[r²SCAN on HSE06 geometries] sapphire (alumina), (F_O + Mg_Al) complex, charge +1, spin 1/2, about C1 symmetry, nucleus: Al with 6 O at 1.85 to 1.95 Å, 1.94 Å from the atom with the most spin (remark: HSE06, which gave the structure, may spread the hole too far): quadrupole coupling constant CQ(²⁷Al) = 3.30 MHz, spin density integrated over the atom's Voronoi cell = -0.005 electrons
[DD-PBE0 on HSE06 geometries] w-aluminum nitride, (Hf_Al + Y_Al) complex, charge 0, spin 1/2, about C1 symmetry, nucleus: Al with 4 N at 1.88 to 1.89 Å, 5.31 Å from the atom with the most spin: quadrupole coupling constant CQ(²⁷Al) = 1.76 MHz, spin density integrated over the atom's Voronoi cell = 0.006 electrons